First-principles data

Co in fcc Rh (at the Σ3 (111)[1-10] coherent twin STGB), substituted for Rh, areal solute concentration 3.2 atoms/nm² by PBEsol + Landauer transport (remark: the same calculation in r2SCAN missed its lab check on pure metals' clean boundaries; what a magnetic solute adds depends strongly on the functional; may not be converged) => Δγ_GB (specific resistance change from the clean GB) 0.0861 fΩ m², specific resistance (resistance × area) 0.164 fΩ m², 1 − T̄ (T̄ = mean electron transmission probability) 26.5 %, conductance per area from the Landauer formula 1.616 ×10¹⁵ S/m²
Sn dopant at a twin boundary on the (21-31) plane of hcp ruthenium, substituted for Ru, areal solute concentration 3.21 atoms/nm² by PBEsol + Landauer transport (remark: the same calculation in r2SCAN missed its lab check on pure metals' clean boundaries; may not be converged) => Δγ_GB (specific resistance change from the clean GB) 0.121 fΩ m², specific resistance (resistance × area) 0.888 fΩ m², 1 − T̄ (T̄ = mean electron transmission probability) 57.2 %, conductance per area from the Landauer formula 0.6441 ×10¹⁵ S/m²
Zn substituting for Ti at the (131) twin boundary in C54 TiSi2, 2.74 solute atoms per nm², with a the shortest axis and c the longest by PBEsol + Landauer transport (remark: the same calculation in r2SCAN missed its lab check on pure metals' clean boundaries; may not be converged) => Δγ_GB (specific resistance change from the clean GB) 0.49 fΩ m², specific resistance (resistance × area) 2.41 fΩ m², 1 − T̄ (T̄ = mean electron transmission probability) 60.0 %, conductance per area from the Landauer formula 0.2488 ×10¹⁵ S/m²
Ti-decorated Σ3 (111)[1-10] STGB of BCC W, substituted for W, areal solute concentration 5.75 atoms/nm² by LAK + Landauer transport (remark: the same calculation in r2SCAN missed its lab check on pure metals' clean boundaries; the solute hardly binds there; the solute's site lies off the boundary plane; the functionals differ widely on the added resistance; may not be converged) => Δγ_GB (specific resistance change from the clean GB) 0.14 fΩ m², specific resistance (resistance × area) 1.81 fΩ m², 1 − T̄ (T̄ = mean electron transmission probability) 57.2 %, conductance per area from the Landauer formula 0.3158 ×10¹⁵ S/m²
Ru_Al at the Σ5(210)[001] STGB in NiAl (CsCl structure), solute coverage 2.73 atoms/nm² by LAK + Landauer transport (remark: the same calculation in r2SCAN missed its lab check on pure metals' clean boundaries; may not be converged) => Δγ_GB (specific resistance change from the clean GB) 0.181 fΩ m², specific resistance (resistance × area) 1.03 fΩ m², 1 − T̄ (T̄ = mean electron transmission probability) 51.1 %, conductance per area from the Landauer formula 0.4949 ×10¹⁵ S/m²
P at the Σ7 (321) symmetric tilt boundary with a [-111] tilt axis in fcc copper, substituted for Cu, areal solute concentration 4.18 atoms/nm² by LAK + Landauer transport (remark: the same calculation in r2SCAN missed its lab check on pure metals' clean boundaries; may not be converged) => Δγ_GB (specific resistance change from the clean GB) 0.391 fΩ m², specific resistance (resistance × area) 0.553 fΩ m², 1 − T̄ (T̄ = mean electron transmission probability) 38.7 %, conductance per area from the Landauer formula 0.6990 ×10¹⁵ S/m²
Ta in fcc Ir (at the Σ5 (001) twist GB), substituted for Ir, areal solute concentration 2.71 atoms/nm² by LAK + Landauer transport (remark: the same calculation in r2SCAN missed its lab check on pure metals' clean boundaries; may not be converged) => Δγ_GB (specific resistance change from the clean GB) 0.167 fΩ m², specific resistance (resistance × area) 0.790 fΩ m², 1 − T̄ (T̄ = mean electron transmission probability) 61.1 %, conductance per area from the Landauer formula 0.7741 ×10¹⁵ S/m²
Σ3 (112)[1-10] symmetric tilt grain boundary in L1₂ Al3Sc with Mn at the Al site, solute coverage 0.61 atoms/nm² by LDA + Landauer transport (remark: the same calculation in r2SCAN missed its lab check on pure metals' clean boundaries; what a magnetic solute adds depends strongly on the functional; may not be converged) => Δγ_GB (specific resistance change from the clean GB) 0.080 fΩ m², specific resistance (resistance × area) 1.82 fΩ m², 1 − T̄ (T̄ = mean electron transmission probability) 50.5 %, conductance per area from the Landauer formula 0.2782 ×10¹⁵ S/m²
Mo on the Al site at the Σ3 (111)[1-10] symmetric tilt grain boundary of CsCl-type RuAl, solute coverage 1.62 atoms/nm² by r2SCAN + Landauer transport (remark: this method missed its lab check on pure metals' clean boundaries; the solute hardly binds there; the solute's site lies off the boundary plane; may not be converged) => Δγ_GB (specific resistance change from the clean GB) -0.080 fΩ m², specific resistance (resistance × area) 1.43 fΩ m², 1 − T̄ (T̄ = mean electron transmission probability) 66.5 %, conductance per area from the Landauer formula 0.4656 ×10¹⁵ S/m²
Mo substituting for Al at the (211) twin boundary in θ-CuAl2, 2.71 solute atoms per nm² by PBEsol + Landauer transport (remark: the same calculation in r2SCAN missed its lab check on pure metals' clean boundaries; may include another fault beside the boundary; may not be converged) => Δγ_GB (specific resistance change from the clean GB) 0.356 fΩ m², specific resistance (resistance × area) 1.22 fΩ m², 1 − T̄ (T̄ = mean electron transmission probability) 54.7 %, conductance per area from the Landauer formula 0.4474 ×10¹⁵ S/m²
Ni solute at the Σ9 (221)[1-10] STGB in bcc Mo, substituted for Mo, areal solute concentration 1.12 atoms/nm² by PBEsol + Landauer transport (remark: the same calculation in r2SCAN missed its lab check on pure metals' clean boundaries; may not be converged) => Δγ_GB (specific resistance change from the clean GB) -0.041 fΩ m², specific resistance (resistance × area) 0.805 fΩ m², 1 − T̄ (T̄ = mean electron transmission probability) 49.9 %, conductance per area from the Landauer formula 0.6201 ×10¹⁵ S/m²
(111)-twinned MnP-type NiSi with Si replaced by B at the twin boundary, solute coverage 2.63 atoms/nm² by r2SCAN + Landauer transport (remark: this method missed its lab check on pure metals' clean boundaries; may not be converged) => Δγ_GB (specific resistance change from the clean GB) 0.010 fΩ m², specific resistance (resistance × area) 1.56 fΩ m², 1 − T̄ (T̄ = mean electron transmission probability) 48.8 %, conductance per area from the Landauer formula 0.3131 ×10¹⁵ S/m²
Cu in fcc Al (at the Σ3 (111)[1-10] coherent twin STGB), substituted for Al, areal solute concentration 1.21 atoms/nm² by LAK + Landauer transport (remark: the same calculation in r2SCAN missed its lab check on pure metals' clean boundaries; the solute hardly binds there; the solute's site lies off the boundary plane; the functionals differ widely on the added resistance; may not be converged) => Δγ_GB (specific resistance change from the clean GB) -0.014 fΩ m², specific resistance (resistance × area) 0.121 fΩ m², 1 − T̄ (T̄ = mean electron transmission probability) 14.2 %, conductance per area from the Landauer formula 1.176 ×10¹⁵ S/m²